crystal  space group  system  functional  remark  result
Co7Ni2Cu  #156  manganese at the cobalt position (Mn(Co)) (site 5 of 7), 14.3% Mn  r2SCAN  -  density of states within about 0.4 eV of the Fermi level 0.756 states/eV per atom; spin polarisation near the Fermi level -50.89 %; net spin moment of the cell 15.1 μB; largest spin moment on one atom 3.125 μB
B2 PdCu  #221  silicon at the palladium position (Si(Pd)), 1 in 16  HSE06  -  density of states within about 0.4 eV of the Fermi level 0.212 states/eV per atom
Ga3Al3N5P  Pm  -  r2SCAN  -  calculated gap between filled and empty levels 0.090 eV
YHOS(010)  #11  7.7 Å film  SCAN+rVV10  doubtful: it includes the strain energy of another functional's geometry  surface energy 0.89 J/m2
Ga2Al4N3P3  #156  neutral missing gallium atom (v(Ga)) (3-fold site), 48-atom cell, from the pure elements  PBEsol+D3(BJ)  doubtful: it includes the strain energy of another functional's geometry  formation energy 4.81 eV
Sc6Sn2O  Fm-3m  (111) surface, 10.2 Å film  PBEsol  -  density of states within about 0.2 eV of the Fermi level 1.273 states/eV per atom
Ca2WO5  C2  (001) surface, 21.5 Å film  HSEsol  -  calculated smallest direct gap 5.165 eV
BeAg2SnS4  I-42m  (100) surface, 13.1 Å film  HISS  -  calculated band gap 1.84 eV
Pt5S4Se5Te  #156  neutral antisite sulfur on the selenium sublattice (S(Se)) (site 4 of 5), 45-atom cell  rVV10  -  density of states within about 0.4 eV of the Fermi level 0.321 states/eV per atom
Pt7Ag2(0001)  #162  13.8 Å film  PBEsol  -  density of states within about 0.2 eV of the Fermi level 1.252 states/eV per atom
scandium orthotantalate (ScTaO4)  #10  neutral antisite tantalum on the scandium sublattice (Ta(Sc)), 24-atom cell  LDA  doubtful: the moment doesn't fit the electron count, so bands are partly filled on this k-mesh  net spin moment of the cell 0.614 μB; largest spin moment on one atom 0.357 μB
Ti2TaGe6  C222  (001) surface, 13.5 Å film  r2SCAN  -  density of states within about 0.2 eV of the Fermi level 0.610 states/eV per atom
Hf4C2AsTe(11-20)  #187  5.1 Å film  HSE12s  -  work function 3.83 eV
ZrTaC2  #166  neutral interstitial boron (B(i)), 32-atom cell  r2SCAN  -  density of states within about 0.4 eV of the Fermi level 0.261 states/eV per atom
ScGa2N3  #36  -  r2SCAN  -  calculated widest gap near the Fermi level 2.876 eV; calculated gap between filled and empty levels 2.876 eV
SrY2Te4  P2/m  -  r2SCAN  -  lattice constant a 7.578 Å; lattice constant b 4.464 Å; lattice constant c 8.067 Å